the second transition state in the aqueous cleavage of the Si-N bond of Si(NH2)2(OH)-N(SiH3)2 (a cluster model of silicon nitride) by HF2⁻ with NH4⁺, 3 further explicit waters, etchant at 1 mol/L, its parts already together, associative path; at this point: 2 H transfers; ωB97M-V/SMD//B3LYP-D4; Wiberg index of the scissile Si–N bond to the leaving group: 0.73; intrinsic atomic orbital partial charge on the central silicon atom: 1.81 e; IAO charge on the leaving N: -1.33 e